DFT (r2SCAN) predicts that Ru2TaO6 (P42/mnm) has a volume per atom of 11.0 Å³/atom.

DFT (r2SCAN) gives NaTl9Te6 (I4/m) a net magnetization of 0.00 μ_B/atom.

DFT (LDA) gives Zr<sub>30</sub>BeIn<sub>4</sub>CBi<sub>18</sub> (P31m) a shear modulus μ of 64 GPa and a Young's modulus of 161 GPa.

DFT (r2SCAN) predicts that Sr<sub>8</sub>Hf<sub>3</sub>Ge<sub>5</sub>O<sub>24</sub> (I4<sub>1</sub>/a) has a volume per atom of 14.4 Å³/atom.